First-principles data

| Formula | Theory | Remark | Result |
|---|---|---|---|
| Ir Σ17(223) GB with interstitial H (site 2) and C (site 3) and substitutional N (loose site) and P (tight site) | r2SCAN (VASP, on a learned potential's structure, coarse mesh) | - | segregation energy per defect -1.14 eV; GB energy -0.968 J/m^2 |
| silicon migration pathway O–Si(IV)–O at the interface between (110) silicon and SiO2 (model A, around site 8, 129° and 153° Si–O–Si angles) | PET-MAD (a learned potential) | - | ΔE_f referenced to the same atom in the Si crystal 3.81 eV; net energy change on hopping -0.300 eV |
| Σ5(210) grain boundary in rhodium with sulfur segregated to interstitial site 1 | r²SCAN | - | segregation energy per defect -1.95 eV; GB energy -0.463 J/m^2; excess volume 0.841 Å; resistance-area product 0.5418 fΩ m² |
| O2 with 3/4 ML coadsorbed oxygen on an Os(0001)-supported Re monolayer at -2% strain | BEEF-vdW (VASP) | - | energy barrier for O2 dissociation 0.38 eV; O2 dissociative chemisorption energy -4.96 eV; work function before O2 adsorption 6.53 eV |
| N hopping along CH2(for O)-Si⁴⁺-CH2(for O) at a Si(110)/SiO2 interface, model A (around 42: Si-O-Si 164° and 121°) at -1.2% strain | PET-MAD (a learned potential) | - | net energy change on hopping -0.931 eV; hopping barrier 2.89 eV |
| O2 with 3/4 ML coadsorbed oxygen on a Re(0001)-supported W monolayer at -4.5% strain | PET-MAD (a learned potential) | - | energy barrier for O2 dissociation 0.00 eV; O2 dissociative chemisorption energy -8.76 eV |
| a-Co0.50Si0.50/Si interface model 2 with P_Si in plane 3 (site 3, 4 Si in the first shell) | PET-MAD (a learned potential, unrelaxed) | - | dopant segregation energy referenced to the bulk -0.0939 eV |
| Σ13(134) Cu grain boundary with S substituted at the tight site | PET-MAD (a learned potential) | - | segregation energy per defect -0.951 eV; GB energy 0.445 J/m^2; excess volume 0.659 Å |
| O_ads on Ru(0001) covered with one monolayer of Pt and then dosed with 10 L of O2 at 450 K | PET-MAD (a learned potential) | - | ΔE_ads for the last O atoms to adsorb -0.785 eV; mean ΔE_ads per adsorbed O atom -1.30 eV |
| Se for Si in the film (site 5, with 6 Ti and 2 Si as neighbours) at a contact of amorphous Ti0.50Si0.50 on Si, wide sample 4 | r2SCAN (VASP, relaxed) | - | dopant segregation energy referenced to the bulk -1.96 eV; electron Schottky barrier shift Δφ_Bn 0.0195 eV; dopant-induced volume change ΔV 4.41 Å^3 |
| O on Co(0001) exposed to 3 L O2 at 300 K | kinetic Monte Carlo on the mean of r2SCAN and BEEF-vdW | a bulk oxide is more stable | oxygen coverage 0.31 ML |
| a-Ti0.50Si0.50/Si interface model 14 with In_Si in plane 3 (site 4, 4 Si in the first shell) | a tunnelling model on HSE06 + SOC | - | decimal logarithm of the specific contact resistivity in ohm cm² -8.72 |
| a-Ti0.50Si0.50/Si interface model 1 with B_Si in plane 4 (site 2, 4 Si in the first shell) | PET-MAD (a learned potential, unrelaxed) | - | dopant segregation energy referenced to the bulk -0.14 eV |
| wide model 1 of the a-Ti0.50Si0.50/Si interface with As_Si in plane 5 (site 1, 4 Si in the first shell) | HSE06 + SOC | - | dopant segregation energy referenced to the bulk -0.393 eV; electron Schottky barrier shift Δφ_Bn -0.436 eV |
| O2 on a Rh monolayer on Ir(111) with 1/4 ML of preadsorbed O | the mean of r2SCAN and BEEF-vdW | - | energy barrier for O2 dissociation 0.00 eV; O2 dissociative chemisorption energy -2.84 eV; work function before O2 adsorption 5.74 eV |
| germanium diffusion via O–Si⁴⁺–O around site 20 in the -5.0%-strained SiO2/Si(110) interface model D (∠Si–O–Si = 140° and 144°) | PET-MAD (a learned potential) | - | ΔE_f referenced to the same atom in the Si crystal 4.42 eV; hopping barrier 0.482 eV |
| a Σ3(112) grain boundary in W with B in hole 1 and Si for its tight atom, in a 2-fold cell | r2SCAN (our DFT code, relaxing) | - | segregation energy per defect -0.843 eV; GB energy -0.278 J/m^2; excess volume 0.907 Å |
| (10-11) ruthenium grain boundary containing a substitutional sulfur impurity at its compact site | r²SCAN | - | segregation energy per defect -1.32 eV; GB energy -1.04 J/m^2; excess volume 0.892 Å; resistance-area product 0.8739 fΩ m² |
| Σ = 11 (113) boundary in iridium | r2SCAN (our DFT code, on a learned potential's structure) | - | resistance-area product 0.2881 fΩ m² |
| O2 on a monolayer of Rh on Ru(0001), with oxygen at 1/2 ML | the mean of r2SCAN and BEEF-vdW | - | energy barrier for O2 dissociation 0.26 eV; O2 dissociative chemisorption energy -1.25 eV; work function before O2 adsorption 6.31 eV |
| O on Nb(110) exposed to 1 L O2 at 350 K | kinetic Monte Carlo on PET-MAD (a learned potential) | - | oxygen coverage 0.34 ML |
| O hopping along Ge(for Si³⁺)-CH2(for O)-Si⁴⁺ in amorphous SiO2 with an oxygen vacancy (across 42: Si-O-Si 155°) at +4.0% strain | PET-MAD (a learned potential) | - | net energy change on hopping -0.693 eV; hopping barrier 1.30 eV |
| Σ11(332) grain boundary in Ir with substitutional S at the loose site and substitutional Cl at the tight site | PET-MAD (a learned potential) | - | segregation energy per defect -1.71 eV; excess volume 1.19 Å |
| SiCl(SiH3) + H3Si–OH insertion reaction | MP2 (PySCF) | - | precursor complex binding energy 60.72 kJ mol⁻¹; energy of the insertion transition state relative to the free reactants -26.24 kJ mol⁻¹; net energy change from reactants to products -209.31 kJ mol⁻¹ |